Simulation summary

[r2SCAN meta-GGA] amorphous In-Ga-Zn oxide (In:Ga:Zn = 1:2:1), O atom (bonded to 2 In and 2 Ga; 3.48 Å from the defect) at interstitial H (charge -1; as a hydroxyl; nearest metals Ga at 2.5 Å, Ga at 2.5 Å, Ga at 2.8 Å, In at 2.8 Å and In at 3.0 Å) (remark: such values missed their lab check; a learned potential made the glass; it may ionize in a larger cell; metals trap two of the electrons, and in HSE06 such forms are almost never as stable as charge +1; includes a lasting rearrangement of the glass): ¹⁷O QCC (C_Q) = 1.09 MHz, EFG asymmetry parameter η = 0.44
[RPBE//rev-vdW-DF2] HCO adsorbed on Mo(110) precovered with 2.9 (CH3)3CN per nm², 1.75 nm² cell (remark: the same calculation in rev-vdW-DF2 missed its lab check on clean surfaces): energy of formation from CH4(g), H2O(g) and H2(g) = 1.50 eV